Compound & Space group & System & Functional & Remark & top zone-centre optical mode [cm-1] \\
\hline
orthorhombic Al$_3$Ni & Pmmm, No. 47 & -1.6% equibiaxial strain in (001) & r²SCAN & without LO-TO splitting & 383 \\
Rb3SiTe3 & C2/m & - & SevenNet-0 (machine-learned potential) & without LO-TO splitting & 367 \\
tetragonal Mg$_2$CuPt$_2$MnTi$_2$ & P-4m2, No. 115 & - & r²SCAN & without LO-TO splitting & 354 \\
tetragonal Mo$_6$Ta & I4/mmm, No. 139 & - & EAM (force field) & without LO-TO splitting & 241 \\
ScCsH2P2O8 & P21/c & ε = +4.5% along [100], all other strain components zero & r²SCAN & without LO-TO splitting & 3666 \\
orthorhombic CuPt$_5$ & Cmmm, No. 65 & - & SevenNet-l3i5 (machine-learned potential) & without LO-TO splitting & 160 \\
Cu2ZnSnSTe3 & Cm & - & MACE-MPA-0 (machine-learned potential) & without LO-TO splitting & 265 \\
monoclinic Al$_6$GaNSb$_6$ & Cm, No. 8 & - & MACE-MPA-0 (machine-learned potential) & without LO-TO splitting & 629 \\
Pt5Ni4Cu & P4/mmm & - & PET-OMat-S (machine-learned potential) & without LO-TO splitting & 235 \\
C7H9N & C2/c & at 1.5 GPa & rVV10 & without LO-TO splitting & 3086 \\
PbFCl-type LaSF & - & -0.5% equibiaxial strain in (001) & PBEsol & without LO-TO splitting & 335 \\
monoclinic K$_6$H$_2$ClF$_3$ & Cm, No. 8 & - & SevenNet-0 (machine-learned potential) & without LO-TO splitting & 706 \\